Calculated properties

| compound | space group | theory | result |
|---|---|---|---|
| Ta4BS5 | C2/m | r²SCAN | density 8.46 g/cm³; energy above competing phases 18 meV/atom; cohesive energy 6.43 eV/atom; states at Fermi level 0.20 per eV per atom |
| BeMgSe2 | I-42d | r2SCAN+rVV10 | density 3.76 g/cm³; energy above competing phases 53 meV/atom; cohesive energy 3.93 eV/atom |